OF (C2), (31-1) surface
functional: r2SCAN+rVV10
remark: may be polar
surface energy: 0.2 J/m2

cubic PdGa (P2₁3), (201) face
functional: r2SCAN meta-GGA
surface energy: 1.4 J/m2

triclinic NbSb₃O₇ (P-1), (110) face
functional: r2SCAN meta-GGA
remark: perhaps lowered by a distortion
surface energy: 0.6 J/m2

InAl3As4 (P-43m), (110) surface
functional: r2SCAN+rVV10
surface energy: 0.9 J/m2

tetragonal ZnGa₂GeP₄ (I-4), (110) face
functional: r2SCAN meta-GGA
remark: may be polar
surface energy: 0.9 J/m2

hexagonal BaIn₂As₂ (P6₃/mmc), (21-30) face
functional: r2SCAN+rVV10
surface energy: 0.8 J/m2

triclinic Cs₂LuGaO₄ (P1), (011) face
functional: r2SCAN meta-GGA
surface energy: 0.7 J/m2

Mg2PtHg (Fm-3m), (111) surface
functional: r2SCAN meta-GGA
surface energy: 0.9 J/m2

KTlRe2O8 (P-1), (10-1) surface
functional: r2SCAN meta-GGA
surface energy: 0.2 J/m2

cubic Ca₂InGa (Fm-3m), (111) face
functional: GGA-PBEsol
remark: perhaps lowered by a distortion
surface energy: 0.8 J/m2

tetragonal Mg₅V₆O₁₀F₂ (P4/mmm), (101) face
functional: r2SCAN+U
remark: may be polar
surface energy: 1.4 J/m2

rhombohedral sodium niobium oxide (NaNbO₃) (R3c), (11-20) face
functional: r2SCAN meta-GGA
surface energy: 1.1 J/m2